Simulation summary

Crystal; Case; Functional; Remark; ΔE_el(sextet − doublet) [eV]
gaseous CrCp(CO)(NO)⁺; doublet, cation of: carbonyl(cyclopentadienyl)(nitrosyl)chromium; r²SCAN-D4//ωB97X-D3(BJ); a ground state's spin is unsure; 0.82